DFT results

r2SCAN+U+rVV10 shifted to the HSE06 gap predicts that Mn2Tl3GeCl9 in P-3m1, #164 has an E_onset (direct absorption, α = 1/μm) of 4.04 eV, a theoretical absorption onset relative to the band gap of 0.33 eV, an E_onset (direct absorption, α = 10/μm) of 4.10 eV, a direct-transition absorption coefficient α(589 nm) of 0.00 per μm and a theoretical maximum power conversion efficiency of a 0.5 μm thick solar cell from direct absorption of 0.0 %.
r2SCAN+rVV10 predicts that C8H24La2O20P4 in P-1, #2 has an occupation n_5d per La atom of 1.1, an occupied La 5d band center relative to the valence band maximum of -3.92 eV, an occupation n_4f per La atom of 0.2, an occupied La 4f band center relative to the valence band maximum of -2.78 eV, an occupation n_1s per H atom of 0.4 and an occupied H 1s band center relative to the valence band maximum of -6.58 eV.
DFT-r2SCAN gives Y8Rh5C12 in C2/m a 46 component of the elastic stiffness tensor in Voigt notation of 9.2 GPa.
DFT-r2SCAN predicts that In2Cu2Pd2TiHf in P-4m2, #115 has a Fermi-level density of states g(E_F) in the presence of SOC of 0.42 per eV per atom.
DFT-r2SCAN predicts that GaAuSc in P-62m, #189 has an absolute value of the nuclear quadrupole coupling constant of gallium of 17.5 MHz and a highest Ga NQR frequency of 10.0 MHz.
r2SCAN+rVV10 predicts that TmKCl4 in C2/c, #15 has an n-type DOS effective mass of 5.8 m0, a conduction band effective density of states N_c at 300 K of 3.5e+20 cm^-3, an energy of the next conduction band above the lowest one of 0.00 eV, a hole effective mass m_h* of 3.1 m0, a hole DOS effective mass of 11 m0 and a VB effective density of states at 300 K of 8.9e+20 cm^-3.
DFT-r2SCAN predicts that PtMoTa6 in I4/mmm, #139 has a spectral extent of optical hyperbolicity of 0.00 eV and a mean ε2 over 800–2500 nm (interband only, no Drude term) of 49.
DFT-r2SCAN predicts that Zr3NiSb7 in Pnma has a Zr 4d projected DOS at the Fermi level (states/eV per Zr atom) of 0.44, a Ni 3d projected DOS at the Fermi level (states/eV per Ni atom) of 0.20, a Sb 5s projected DOS at the Fermi level (states/eV per Sb atom) of 0.017 and a Sb 5p projected DOS at the Fermi level (states/eV per Sb atom) of 0.17.
DFT-r2SCAN predicts that CaGa2SnO6 in R-3 has a m_e* (∥ ab) of 0.33 m0 and an electron mass parallel to the c-axis of 0.49 m0.
DFT-r2SCAN gives Cu2Au2Bi in P4/mbm a Drude plasma frequency of 6.49 eV, a root-mean-square Fermi velocity of 10.2 ×10⁵ m/s, an electrical resistivity times electron MFP of 12.5 ×10⁻¹⁶ Ω m², a minimum plasma frequency of 6.18 eV, an ω_p,max of 6.63 eV and a product of resistivity and electron mean free path along the most favourable axis of 12.4 ×10⁻¹⁶ Ω m².
r2SCAN+rVV10 gives C18H14ClNO4 in P-1, #2 an absolute value of the nuclear quadrupole coupling constant of chlorine of 64.6 MHz and a highest Cl NQR frequency of 32.3 MHz.
DFT-r2SCAN predicts that K2Te2O5 in P21/c has a 11 component of the elastic stiffness tensor in Voigt notation of 64.8 GPa, a 12 component of the elastic stiffness tensor in Voigt notation of 16.9 GPa, a 13 component of the elastic stiffness tensor in Voigt notation of 17.2 GPa, a 22 component of the elastic stiffness tensor in Voigt notation of 52.8 GPa, a 23 component of the elastic stiffness tensor in Voigt notation of 21.6 GPa and a 33 component of the elastic stiffness tensor in Voigt notation of 58.4 GPa.
r2SCAN+rVV10 predicts that C8H14K2O12 in P21/c, #14 has an occupation n_2p per O atom of 4.8 and an occupied O 2p band center relative to the valence band maximum of -3.01 eV.
DFT-r2SCAN gives ZnCo5Zr2B2 in P4/mbm, #127 a zirconium electric field gradient (V_zz) of -6.45 ×10²¹ V/m², an asymmetry parameter of the electric field gradient at Zr of 0.48, an absolute value of the nuclear quadrupole coupling constant of zirconium of 27.4 MHz, a highest Zr NQR frequency of 7.90 MHz, a zinc electric field gradient (V_zz) of 1.90 ×10²¹ V/m² and an asymmetry parameter of the electric field gradient at Zn of 0.00.
DFT-r2SCAN gives Co12Ca2Si7 in P-6, #174 a Ca 3d projected DOS at the Fermi level (states/eV per Ca atom) of 0.16, a Co 3d projected DOS at the Fermi level (states/eV per Co atom) of 0.50 and a Si 3p projected DOS at the Fermi level (states/eV per Si atom) of 0.15.
DFT-r2SCAN gives CuRaNaF6 in P312, #149 an energy above the convex hull of 8 meV/atom, an E_coh per atom of 4.12 eV atom⁻¹, a ρ of 4.75 g/cc and a ΔE_f with SOC of -2.814 eV atom⁻¹.
r2SCAN shifted to the HSE06 gap gives Pr4Na5Si4O16F in I-4, #82 a refractive index at 589 nm (E ⊥ c) of 1.73 and an index of refraction for c-polarized light (589 nm) of 1.72.
DFT-r2SCAN predicts that Pd2MgSi in Cmcm, #63 has an average QTAIM atomic volume of Mg of 5.7 Å3, an average QTAIM atomic volume of Pd of 21.1 Å3 and an average QTAIM atomic volume of Si of 13.3 Å3.
DFT-r2SCAN predicts that Ir6WTa in P4/mmm, #123 has an average QTAIM atomic volume of Ta of 11.2 Å3, an average QTAIM atomic volume of W of 12.0 Å3 and an average QTAIM atomic volume of Ir of 15.7 Å3.
DFT-r2SCAN predicts that Th2NiB10 in Pbam has an imaginary part of the interband dielectric function at 3 eV of 9.8 and an imaginary part of the interband dielectric function at 5 eV of 10.
DFT-r2SCAN predicts that Au2GeBi in R-3m, #166 has a σ_abs/V for a small spherical nanoparticle in water at λ = 400–700 nm of 7.4 μm²/μm³ and a σ_abs/V for a small spherical nanoparticle in water at λ = 700–1350 nm of 1.9 μm²/μm³.
r2SCAN+rVV10 gives ZrTi4Te8 in R-3m an occupation n_5p per Te atom of 4.5 and a centre of gravity of the occupied Te 5p states with respect to the Fermi energy of -3.29 eV.
DFT-r2SCAN gives GaPt5Sc2 in Pbam, #55 a Re ε_r at 633 nm wavelength of 12 and an Im(ε) at 633 nm of 37.
DFT-r2SCAN predicts that AcB3H12 in Fm-3c, #226 has an average QTAIM atomic volume of Ac of 23.2 Å3, an average QTAIM atomic volume of B of 3.7 Å3 and an average QTAIM atomic volume of H of 10.8 Å3.